* As2NiO6 (space group P-31m): r2SCAN+U formation energy -1.4 eV per atom